First-principles data

Within DFT (LDA), BiScSeTe₂ [R3̄m] is found to have a theoretical smallest direct gap of 0.695 eV.

ordered AlAs₀.₄P₀.₆ [R3m] ((0001) biaxial strain, ε = +0.75%) was studied in DFT-r2SCAN, where its cell length a equals 3.959 Å, its cell parameter along the c axis equals 47.96 Å, its density equals 2.890 g/cm³, its average distance from each atom to its closest neighbor equals 2.397 Å, its shortest Al nearest-neighbour distance equals 2.374 Å and its longest center-to-vertex distance in the Al coordination polyhedron equals 2.456 Å.

Sc₈Zr₂ZnHg [I4/mmm] (uniaxial strain ε = +2% along [110]) was studied in WC, where its density of states N(E) averaged over approximately EF ± 0.4 eV equals 1.438 states/eV per atom.

VMo₂ [C2/m] was studied in DFT-r2SCAN, where its cell length a equals 9.279 Å, its lattice constant b equals 4.363 Å, its cell parameter along the c axis equals 5.347 Å, its density equals 9.091 g/cm³, its average distance from each atom to its closest neighbor equals 2.651 Å and its conventional unit-cell parameter β equals 125.0 deg.